First-principles data

Formula; Case; Functional; Remark; Result
amorphous HfO₂ with 6.7 OH/nm²; "reaction O-[C3H9Si]* + ZrCp(NMe2)3 → O-Zr(C5H5)(NMe2)2* + [C3H9Si]NMe2 (ZrCp(NMe2)3 = (cyclopentadienyl)tris(dimethylamido)zirconium) at a full inhibitor layer of (dimethylamino)trimethylsilane (bound by SiMe3(NMe2) + H* → SiC3H9* + C2H7N; 2.5 per nm²), less one molecule per cell,, lateral cell area 1.19 nm², under 10 Pa of gas"; transition-state theory on rev-vdW-DF2//r²SCAN+rVV10; "not checked against measurements; from a constrained structure, not a true saddle; one patch of a glass that a learned potential made; with estimated vibrations"; log10[k(250 °C)/s⁻¹] for the adsorbed precursor state reacting -8.7
Si(110) surface with each topmost Si atom capped by one hydrogen atom; reaction Si-H* + Hf(MeCp)2Me(OMe) → Si-Me* + HfH(MeCp)2(OMe) (Hf(MeCp)2Me(OMe) = methoxo(methyl)bis(methylcyclopentadienyl)hafnium), lateral cell area 1.25 nm², under 10 Pa of gas; transition-state theory on rev-vdW-DF2//r²SCAN+rVV10; "this method missed its lab check on sticking probabilities; with estimated vibrations"; log10[k(250 °C)/s⁻¹] for the adsorbed precursor state reacting -7.5
amorphous SiO₂ with 4.1 OH/nm²; "reaction O-[C3H9Si]* + TiBr4 → O-TiBr3* + [C3H9Si]Br at a full inhibitor layer of (dimethylamino)trimethylsilane (bound by SiMe3(NMe2) + H* → SiC3H9* + C2H7N; 2.8 per nm²), less one molecule per cell,, lateral cell area 1.45 nm², under 10 Pa of gas"; transition-state theory on rev-vdW-DF2//r²SCAN+rVV10; "not checked against measurements; one patch of a glass that a learned potential made; the slab has a lower form; with estimated vibrations"; log10[k(400 °C)/s⁻¹] for the adsorbed precursor state reacting -2.5
Cu(111) (clean surface); "reaction [C6H5N]H* + SiH2(NEt2)2 → [C6H5N]SiH2(NEt2)* + HNEt2 (SiH2(NEt2)2 = bis(diethylamino)silane) at a full inhibitor layer of aniline (bound by aniline → C6H6N* + ½ H2; 5.4 per nm²), less one molecule per cell,, lateral cell area 1.48 nm², under 10 Pa of gas"; transition-state theory on rev-vdW-DF2//r²SCAN+rVV10; "not checked against measurements; a higher saddle may lie on the way; an unconfirmed saddle; with estimated vibrations"; log10[k(250 °C)/s⁻¹] for the adsorbed precursor state reacting -10.6
bare Ru(0001); "reaction Ru(acac)3 → Ru(acac)2* + acac* (Ru(acac)3 = tris(acetylacetonato)ruthenium) at a full inhibitor layer of acetic acid (bound by AcOH → C2H3O2* + ½ H2; 7.6 per nm²), less one molecule per cell,, 1.57 nm² cell, gas at 10 Pa"; transition-state theory on rev-vdW-DF2//r²SCAN+rVV10; "not checked against measurements; a surface atom is drawn up, over an unknown barrier; from a constrained structure, not a true saddle; with estimated vibrations"; log10[k(250 °C)/s⁻¹] for the adsorbed precursor state reacting -53.6
W(110) (clean surface); "reaction MoCl5 → MoCl4* + Cl* at a full inhibitor layer of (3-aminopropyl)triethoxysilane (bound by APTES → SiC7H18NO2* + C2H5O*; 1.3 per nm²), less one molecule per cell,, lateral cell area 1.48 nm², under 10 Pa of gas"; transition-state theory on rev-vdW-DF2//r²SCAN+rVV10; "not checked against measurements; its electronic state is in doubt; with estimated vibrations"; log10[k(400 °C)/s⁻¹] for the adsorbed precursor state reacting 12.1
2×1 reconstruction of the Si₀.₅Ge₀.₅ (100) surface terminated with one hydrogen per dimerized atom; "reaction PH2(tBu) → PH2* + tBu* (opening one of the surface's Si-Ge bonds; PH2(tBu) = (tert-butyl)phosphine), lateral cell area 1.22 nm², under 10 Pa of gas"; transition-state theory on optB88-vdW//r²SCAN+rVV10; "r2SCAN+rVV10 missed its lab check on sticking probabilities; a lower path may exist; one random arrangement of the alloy; with estimated vibrations"; log10[k(250 °C)/s⁻¹] for the adsorbed precursor state reacting -7.4
amorphous WO₃ with 4.1 OH/nm² (model of the native oxide on W); reaction O-H* + Ru(EtCp)(NC4H4) → O-Ru(NC4H4)* + EtCpH (Ru(EtCp)(NC4H4) = (ethylcyclopentadienyl)(pyrrolyl)ruthenium), lateral cell area 1.46 nm², under 10 Pa of gas; transition-state theory on rev-vdW-DF2//r²SCAN+rVV10; "this method missed its lab check on sticking probabilities; a lower path may exist; one patch of a glass that a learned potential made"; log10[k(250 °C)/s⁻¹] for the adsorbed precursor state reacting -1.0
amorphous Al₂O₃ with 7.2 OH/nm²; "reaction SiMe2(NMe2)2 → SiMe2(NMe2)* + NMe2* (with one of the surface's OH pulled off it and onto the Si in the product's settled form, so that the unit has no bond to the surface; SiMe2(NMe2)2 = bis(dimethylamino)dimethylsilane), lateral cell area 1.11 nm², under 10 Pa of gas"; transition-state theory on HSE06-D3(BJ)//r²SCAN+rVV10; "r2SCAN+rVV10 missed its lab check on sticking probabilities; one patch of a glass that a learned potential made; other bonds change too; the saddle covers only part of the step; the slab has a lower form; with estimated vibrations"; log10[k(250 °C)/s⁻¹] for the adsorbed precursor state reacting -4.6
model of the native oxide film on cobalt, wurtzite CoO(0001) with bridging OH at a surface density of 5.7 nm⁻²; "reaction Ru(tmm)(CO)3 → Ru(tmm)(CO)2* + CO (Ru(tmm)(CO)3 = tricarbonyl(trimethylenemethane)ruthenium) at a full inhibitor layer of butylphosphonic acid (bound by BuPO3H2 → PC4H10O3* + H*; 2.8 per nm²), lateral cell area 1.40 nm², under 10 Pa of gas"; transition-state theory on optB88-vdW//r²SCAN+rVV10; "not checked against measurements; this method nearly closes the oxide's gap; with estimated vibrations"; log10[k(250 °C)/s⁻¹] for the adsorbed precursor state reacting -8.2
clean TiN(100); "reaction [C6H5N]H* + MoO2(acac)2 → [C6H5N]MoO(OH)(acac)2* (MoO2(acac)2 = bis(acetylacetonato)dioxomolybdenum) at a full inhibitor layer of aniline (bound by aniline → C6H6N* + ½ H2; 4.5 per nm²), lateral cell area 1.78 nm², under 10 Pa of gas"; transition-state theory on optB88-vdW//r²SCAN+rVV10; "not checked against measurements; from a constrained structure, not a true saddle; its electronic state is in doubt; with estimated vibrations"; log10[k(250 °C)/s⁻¹] for the adsorbed precursor state reacting -38.1
Cu₂O(100) model of the Cu native oxide, with 5.6 bridging OH sites per nm²; "reaction [C2H5O]* + HfCl4 → Cl* + [C2H5O]HfCl3 at a full inhibitor layer of ethanol (bound by EtOH + OH* → C2H5O* + H2O; 5.6 per nm²), less one molecule per cell,, lateral cell area 1.43 nm², under 10 Pa of gas"; transition-state theory on rev-vdW-DF2//r²SCAN+rVV10; "not checked against measurements; from a constrained structure, not a true saddle; the top may be a constrained point on the way into the layer; with estimated vibrations"; log10[k(250 °C)/s⁻¹] for the adsorbed precursor state reacting 4.7
clean (001) surface of C54-type TiSi₂; "reaction [C4H7O]* + Hf(NMe2)4 → NMe2* + [C4H7O]Hf(NMe2)3* (Hf(NMe2)4 = tetrakis(dimethylamido)hafnium) at a full inhibitor layer of butanal (bound by butanal → C4H7O* + H*; 3.8 per nm²), lateral cell area 1.57 nm², under 10 Pa of gas"; transition-state theory on r²SCAN+rVV10; "not checked against measurements; from a constrained structure, not a true saddle; the slab has a lower form; with estimated vibrations"; log10[k(250 °C)/s⁻¹] for the adsorbed precursor state reacting -6.1
amorphous MoO3 with 4.1 OH per nm² (a model of molybdenum's native oxide), carrying the product of Mo(cht)(CO)3 → Mo(cht)(CO)2* + CO; reaction Mo(cht)(CO)2* + H2 → MoH(cht)(CO)2* + H* (with that H on an atom that held the fragment), lateral cell area 1.46 nm², under 10 Pa of gas; transition-state theory on rev-vdW-DF2//r²SCAN+rVV10; "not checked against measurements; a higher saddle may lie on the way; a lower path may exist; a spin crossing wasn't calculated; one patch of a glass that a learned potential made; the adsorbed and transition states count from slightly different forms of the surface; the precursor's own reaction is doubtful; the reference surface relaxed to a lower form; the surface rearranged as it relaxed; with estimated vibrations"; log10[k(250 °C)/s⁻¹] for the adsorbed precursor state reacting -7.4
bare Co(0001); "reaction [C6H17N2Si]* + Ru(EtCp)2 → EtCp* + [C6H17N2Si]Ru(EtCp)* (Ru(EtCp)2 = bis(ethylcyclopentadienyl)ruthenium) at a full inhibitor layer of bis(dimethylamino)dimethylsilane (bound by SiMe2(NMe2)2 → SiC6H17N2* + ½ H2; 0.7 per nm²), 1.47 nm² cell, gas at 10 Pa"; transition-state theory on optB88-vdW//r²SCAN+rVV10; "not checked against measurements; from a constrained structure, not a true saddle; with estimated vibrations"; log10[k(250 °C)/s⁻¹] for the adsorbed precursor state reacting -8.6
a-Si₃N₄ (F: 4.3 nm⁻², NH: 4.3 nm⁻²); reaction N-H* + Mo(PhEt)2 → N-Mo(PhEt)(PhEt·H)* (Mo(PhEt)2 = bis(ethylbenzene)molybdenum), lateral cell area 1.16 nm², under 10 Pa of gas; transition-state theory on optB88-vdW//r²SCAN+rVV10; "r2SCAN+rVV10 missed its lab check on sticking probabilities; a lower path may exist; crowded by its periodic images; its edge-sharing tetrahedra may be unusually reactive; one patch of a glass that a learned potential made; the slab has a lower form; with estimated vibrations"; log10[k(250 °C)/s⁻¹] for the adsorbed precursor state reacting -8.9